Computed values

Calculations on the (100) face of Nb₂CN [No. 44] (7.5 Å slab) with PBE yield a workfunction of 4.0 eV.
With PET-MAD-S 1.6 (machine-learned potential), we obtain for ZrWN₂ [No. 174] a K0 of 282 GPa.
With PBE, we obtain for the (101̄0) face of MgCdSe₂ [No. 186] (11.2 Å slab) a computed E_gap of 1.2 eV.
Calculations on Ba₂HfO₄ [No. 139] with MS2 yield a computed E_gap of 3.6 eV.
With PBEsol, we obtain for the (10-10) surface of wurtzite SiGe [P63mc] (16.9 Å film, hydrogen-capped) an E_surf with the bulk solid and H₂ molecules as reference states of 0.248 J/m².
Calculations on calcium plumbate (Ca₂PbO₄) [No. 55] with PBEsol yield a heat of formation of -2.3 eV per atom.
Calculations on H4MnO2Br2 [C2/m] with HSE06 yield a computed E_gap of 4.5 eV.
Calculations on Hf substituting for Ti in ZrTiH2 [Pmmm] (1 in 8) with r²SCAN yield a density of states within about 0.4 eV of the Fermi energy of 0.533 states/eV per atom.
Calculations on Ge substituting for Al (site 2 of 2) in D022 VAl3 [I4/mmm] (1 in 27) with SevenNet-l3i5 (machine-learned potential) yield a substitution energy of 0.1 eV.
With MACE-MPA-0 (machine-learned potential), we obtain for ReWMoO9 [P2/m] (remark: doubtful: the cell and its end members may not have kept one structure) a ΔE_mix vs. Cmmm W₂MoO₉ and Cmmm Re₂MoO₉ of -0.103 meV per atom.
Calculations on the neutral point defect Vac_Pb (6-fold site) in Pb₃ZrTi₂O₉ [No. 6] (periodic cell with 30 atoms) with PBEsol yield a mean outward NN displacement Δr around the defect of 0.253 angstrom and a displacement d_max of the most displaced host atom of 0.661 angstrom.
Calculations on the (112̄0) face of wurtzite indium nitride [No. 186] (5.3 Å slab) with LDA (remark: doubtful: it includes the strain energy of another functional's geometry) yield a specific surface energy of 1.7 J/m².